First-principles data

We ran r2SCAN on CoFrF6 (R-3) and found that its net magnetic moment μ is 0.25 μB per atom.
When Sn2VTiO8 (Immm) is calculated with MS-B86bl, the net magnetic moment μ is 0.08 μB per atom.
When VNi2AgS4 (P-42m) (ε_[110] = -1.2%, uniaxial) is calculated with PBEsol+SOC, the net magnetic moment μ is 0.20 μB per atom.
We ran HSE06 on Fe2Si (P-3m1) ((0001) biaxial strain, ε = +1%) (remark: doubtful: the cells may be in different spin or electronic states, so their differences needn't come from the stated change) and found that its net magnetic moment μ is 1.69 μB per atom.
We ran PBEsol on RuSrBa2O6 (I4/m) (remark: not the ground state) and found that its net magnetic moment μ is 0.20 μB per atom.
When L21 Co2FeGe is calculated with LDA, the net magnetic moment μ is 1.20 μB per atom. In experiments on Co2FeGe (Fm-3m), the saturation moment per atom is 1.43 μB (L2_1).
When L12 CoNi3 (Pm-3m) is calculated with HSE06, the net magnetic moment μ is 1.08 μB per atom. Measurements on CoNi3 (Fm-3m) find a saturation moment per atom of 0.9 μB (extrapolated to 0 K and infinite field, magnetic induction).
When Al3Rh2Mn (P4/mmm) ((110) biaxial strain, ε = +3%) is calculated with PBEsol, the net magnetic moment μ is 0.32 μB per atom.
We ran HISS on MgVO3 (Cmcm) (-0.8% biaxial strain in the (100) plane) and found that its net magnetic moment μ is 0.20 μB per atom.
We ran GAM on MnPdLaGe2 (I-4m2) ((110) biaxial strain, ε = -1%) and found that its net magnetic moment μ is 0.83 μB per atom.
We ran HSE06 on SnCrMn2 (F-43m) and found that its net magnetic moment μ is 3.28 μB per atom.
We ran rVV10+SOC on Hf2VS3Se3 (P3m1) and found that its net magnetic moment μ is 0.12 μB per atom.
We ran r2SCAN+SOC on Bi2CeLi3 (P-3m1) (under biaxial strain of +1.5% in the (10-10) plane, other dimensions fixed) and found that its net magnetic moment μ is 0.17 μB per atom.
When cubic FeLaO3 is calculated with BLYP, the net magnetic moment μ is 0.67 μB per atom. In the lab, FeLaO3 (orthorhombic perovskite, Pnma) shows a saturation moment per atom of 0.0088 μB (single crystal, in a saturating field, weak ferromagnetic moment of canted antiferromagnet).
We ran WC on MoMn2Pt (P4/mmm) and found that its net magnetic moment μ is 0.46 μB per atom.
When Al3Fe5 (Im-3m) is calculated with PBEsol+SOC, the net magnetic moment μ is 0.90 μB per atom.